DFT results

crystal; space group; case; theory; result
Nb3Mn2FeB4; Pmmn; transition: Néel; PBE linear response; "Curie-Weiss temperature by linear response -1163 K; magnon bandwidth by linear response 326 meV; magnon speed by linear response 26.2 km/s"
CaMn2Sb2; P-3m1; transition: Néel; r2SCAN linear response; Curie-Weiss temperature by linear response -1260 K